Task: estimate the r2SCAN result for Ru2NbSn (space group I4/mmm).
Answer: density 10.71 g/cm³, energy above competing phases 21 meV/atom, cohesive energy 5.89 eV/atom and states at Fermi level 0.42 per eV per atom